First-principles data

[DFT-r2SCAN] PbO [Fm-3m]: lattice constant a = 5.215 Å, theoretical density = 10.45 g/cm3, mean nearest-neighbor separation = 2.608 Å, mean Pb–neighbor distance (6 nearest neighbors) = 2.608 Å; vs experiment: PbO (phase not stated): density 9.53 g/cm³
[r2SCAN+rVV10] LaFeCN [P4/nmm], (100) surface, 7.2 Å film: vacuum work function = 2.99 eV
[DFT-PBEsol] IrNi [I4_1/amd]: average volume per atom = 12.3 A^3/atom
[DFT-HSE06] Bi2GeO5 [Cmc21]: computed band gap Eg = 3.72 eV; vs experiment: Bi2GeO5 (orthorhombic, Cmc21): optical gap 3.35 eV (powder, nanostructure, from absorption edge near 370 nm, nanosheet microflowers, UV-vis diffuse reflectance)
[DFT-PBEsol] CdZn2SeTe2 [I-4m2] (remark: without LO-TO splitting): maximum zone-center phonon frequency (no LO-TO splitting) = 193 1/cm
[HSE12s] Y2Rh2Zn [C2/c], (100) facet, 14.3 Å film (remark: doubtful: it includes the strain energy of another functional's geometry): surface energy = 1.32 J/m^2
[rVV10] cubic CdS [F-43m]: computed band gap Eg = 0.80 eV; vs experiment: band gap 2.41 eV (cubic)
[DFT-HSE06] RuCoCuAl [F-43m], (110) facet, 4.1 Å film: computed band gap Eg = 0.00 eV